monoclinic ZrVS2Se2 [Pm], -1% strain applied along the [001] axis; PBE+D3(BJ); density of states within about 0.2 eV of the Fermi level 0.488 states/eV per atom; spin polarisation near the Fermi level 72.04 %; largest spin moment on one atom 1.066 μB; energy relative to the unstrained cell 0.800 meV/atom; uniaxial stress, positive in tension -1.141 GPa
Cu3Ag3Sn2 [P4mm], -4.5% biaxial strain in the (001) plane, other dimensions held; r²SCAN; density of states within about 0.2 eV of the Fermi level 0.254 states/eV per atom; energy relative to the unstrained cell 50.33 meV/atom; mean in-plane stress, positive in tension -11.99 GPa
orthorhombic SnOHCl [Pmm2], constrained to the TiOHCl lattice; PBE; density of states within about 0.2 eV of the Fermi level 0.050 states/eV per atom
tetragonal MoTi3NbN5 [I4mm], constrained to the HfTi3NbN5 lattice; LDA; density of states within about 0.2 eV of the Fermi level 0.513 states/eV per atom
tetragonal TiNb2CN2 [I4mm]; WC; density of states within about 0.2 eV of the Fermi level 0.406 states/eV per atom
orthorhombic ZrVSi2 [Pmmm]; PBE; density of states within about 0.2 eV of the Fermi level 0.737 states/eV per atom; mean Fermi velocity 3.790 10⁵ m/s
tetragonal Co3Ni3Cd2C2 [P4mm], biaxially strained by +1% in the (110) plane; PBE; density of states within about 0.2 eV of the Fermi level 0.795 states/eV per atom; spin polarisation near the Fermi level 12.51 %; largest spin moment on one atom 0.394 μB; energy relative to the unstrained cell 2.040 meV/atom; mean in-plane stress, positive in tension 2.904 GPa
ReMoS4, sheet, +1.6% uniaxial strain in its plane, at right angles to a shortest lattice vector, other dimensions held; PBEsol; density of states within about 0.2 eV of the Fermi level 0.496 states/eV per atom; energy relative to the unstrained cell 1.820 meV/atom; uniaxial stress, positive in tension 1.448 N/m
CuSn2ZnO4 [P4mm], at 1.5 GPa; MS2; density of states within about 0.2 eV of the Fermi level 0.204 states/eV per atom
tetragonal TiCo2Ni [P4/mmm], biaxially strained by -0.8% in the (100) plane; r²SCAN (remark: doubtful); density of states within about 0.2 eV of the Fermi level 0.617 states/eV per atom; mean Fermi velocity 2.922 10⁵ m/s; spin polarisation near the Fermi level -86.25 %; largest spin moment on one atom 1.234 μB
tetragonal VFe3N [P4/mmm], biaxially strained by -1% in the (110) plane; LDA; density of states within about 0.2 eV of the Fermi level 1.027 states/eV per atom; spin polarisation near the Fermi level 12.79 %; largest spin moment on one atom 2.130 μB
Ni3Au2Cd3 [Pmmm]; r²SCAN (remark: doubtful); density of states within about 0.2 eV of the Fermi level 0.388 states/eV per atom
rhombohedral tetratin triphosphide (Sn4P3) [R-3m], -0.75% strain applied along the [11-20] axis; PBE; density of states within about 0.2 eV of the Fermi level 0.316 states/eV per atom; energy relative to the unstrained cell 0.347 meV/atom; uniaxial stress, positive in tension -0.597 GPa
hexagonal NbMnGe [P-62m]; PBEsol; density of states within about 0.2 eV of the Fermi level 0.674 states/eV per atom; spin polarisation near the Fermi level 30.88 %; largest spin moment on one atom 0.823 μB
α-tin(II) oxide [P4/nmm]; LDA; density of states within about 0.2 eV of the Fermi level 0.053 states/eV per atom
C49 zirconium disilicide; WC; density of states within about 0.2 eV of the Fermi level 0.257 states/eV per atom